{"compound": "ordered Cs₀.₇₅K₀.₂₅Cl", "space_group": "Cmmm", "method": "r²SCAN+rVV10", "distance to the next valence band [eV]": 0.00}
{"compound": "Ga₅InCu", "space_group": "P4/mmm", "method": "r²SCAN", "calculated band gap [eV]": 0.00}